DFT results

1. ordered Ga0.75Al0.25P0.75Sb0.25 [#38], Sn atom occupying an Al lattice site, 1 in every 4 substituted: GGA-PBEsol energy of substitution 1.46 eV